Computed values

crystal; symmetry; functional; remark; result
monoclinic Al2O7Si2; C2/m, #12; DFT (LDA); doubtful; directionally averaged hole effective mass (harmonic mean) 2.301 m_0
tetragonal Ag2CuPS4; I-4, #82; SCAN+rVV10; -; directionally averaged hole effective mass (harmonic mean) 0.860 m_0
rhombohedral LaO6RuSr2; R-3, #148; GAM; not the ground state; "directionally averaged hole effective mass (harmonic mean) 3.700 m_0; largest single-site spin moment (m_max) 2.134 μB"
ScSbO4; Cmmm; DFT-PBEsol; -; "directionally averaged hole effective mass (harmonic mean) 1.634 m_0; shear modulus (VRH average) 92.64 GPa; Young's modulus (Voigt–Reuss–Hill average) 238.4 GPa; Poisson's ratio (Voigt–Reuss–Hill average) 0.287; longitudinal wave speed cL in a polycrystal 7.602 km/s"
orthorhombic Li2NaS2Se2V; Cmm2, #35; DFT-r2SCAN; doubtful; directionally averaged hole effective mass (harmonic mean) 2.865 m_0
monoclinic CdH6RuSr; Cm, #8; DFT-PBEsol; doubtful: it relaxed to a cell whose proportions differ from the given one's by over 8%; "directionally averaged hole effective mass (harmonic mean) 5.438 m_0; shear modulus (VRH average) 26.54 GPa; Young's modulus (Voigt–Reuss–Hill average) 65.61 GPa; Poisson's ratio (Voigt–Reuss–Hill average) 0.236; longitudinal wave speed cL in a polycrystal 3.814 km/s"
Ca4Zr3PbO12; Im-3m; DFT-r2SCAN; -; directionally averaged hole effective mass (harmonic mean) 1.300 m_0
rhombohedral MgO6Sc2Zr; R3, #146; MGGAC; doubtful; directionally averaged hole effective mass (harmonic mean) 3.001 m_0
Cd2PbS2Te; I-4m2; AK13; doubtful; directionally averaged hole effective mass (harmonic mean) 2.213 m_0
tetragonal Cs4CuKO2Se; P4/mmm, #123; WC; doubtful; directionally averaged hole effective mass (harmonic mean) 2.115 m_0
ScAg2GaS4; I-4; DFT (LDA); doubtful; directionally averaged hole effective mass (harmonic mean) 1.997 m_0
cubic AsP3Rh4Zr4; P-43m, #215; TASK; -; directionally averaged hole effective mass (harmonic mean) 0.310 m_0
Ag2H6As2IBr; Pm; DFT-r2SCAN; doubtful; directionally averaged hole effective mass (harmonic mean) 1.181 m_0
tetragonal As4CdMgSi2; I-4, #82; r2SCAN+D3(BJ); -; directionally averaged hole effective mass (harmonic mean) 0.247 m_0
monoclinic AsBi2Ca4Mg2Sb; Cm, #8; DFT (LDA); -; directionally averaged hole effective mass (harmonic mean) 0.168 m_0
trigonal CdSe2TeZn2; P3m1, #156; TASK; -; directionally averaged hole effective mass (harmonic mean) 0.350 m_0
rhombohedral AcCsSeTe; R3m, #160; BEEF-vdW; -; directionally averaged hole effective mass (harmonic mean) 0.607 m_0
rhombohedral Hg2Mg2S3Se; R3m, #160; DFT-r2SCAN; -; directionally averaged hole effective mass (harmonic mean) 0.316 m_0
tetragonal I6K2LiSc; I4/m, #87; BEEF-vdW; doubtful; directionally averaged hole effective mass (harmonic mean) 1.599 m_0
tetragonal IK2N3; P4/mbm, #127; DFT-r2SCAN; doubtful; directionally averaged hole effective mass (harmonic mean) 1.098 m_0
monoclinic Po3Se8Te; C2, #5; rVV10; doubtful: the gap is so narrow that the bands may be inverted; directionally averaged hole effective mass (harmonic mean) 0.129 m_0
rhombohedral Al4As4CdS; R3m, #160; MVS; -; directionally averaged hole effective mass (harmonic mean) 0.410 m_0
rhombohedral Br6CaNa2Pb; R3, #146; DFT-r2SCAN; doubtful; directionally averaged hole effective mass (harmonic mean) 2.312 m_0
tetragonal CIn2S; I-42d, #122; OFR2; -; directionally averaged hole effective mass (harmonic mean) 0.171 m_0
tetragonal AgSe4SiTl; I-4, #82; MS1; doubtful; directionally averaged hole effective mass (harmonic mean) 1.092 m_0
rhombohedral Al3Cd2InO8; R-3m, #166; DFT-HSE06; -; "directionally averaged hole effective mass (harmonic mean) 1.676 m_0; shear modulus (VRH average) 72.22 GPa; Young's modulus (Voigt–Reuss–Hill average) 190.7 GPa; frequency of the highest optical mode at Γ in the computed cell 729.6 cm⁻¹; enthalpy of mixing ΔH_mix from the Fd-3m end members CdAl2O4 and CdIn2O4 21.92 meV/atom; Poisson's ratio (Voigt–Reuss–Hill average) 0.320"
MgYCuAsP; Cm; HSE12+SOC; -; "directionally averaged hole effective mass (harmonic mean) 0.231 m_0; enthalpy of mixing ΔH_mix from the P3m1 end members MgYCuP2 and MgYCuAs2 4.470 meV/atom"
monoclinic Cl4CsIn2Tl; P2/m, #10; TASK; doubtful; directionally averaged hole effective mass (harmonic mean) 1.718 m_0
triclinic AuClSe; P-1, #2; optPBE-vdW; doubtful; directionally averaged hole effective mass (harmonic mean) 1.683 m_0
orthorhombic Ca2Cl5Rb; Immm, #71; DFT-PBEsol; doubtful; directionally averaged hole effective mass (harmonic mean) 2.180 m_0
monoclinic In3S2Te; C2/m, #12; PBEsol+D3(BJ); -; "directionally averaged hole effective mass (harmonic mean) 0.185 m_0; enthalpy of mixing ΔH_mix from the R-3m end members InTe and InS 14.84 meV/atom"
tetragonal barium thioaluminate (BaAl2S4); I422, #97; DFT-r2SCAN; doubtful; directionally averaged hole effective mass (harmonic mean) 1.793 m_0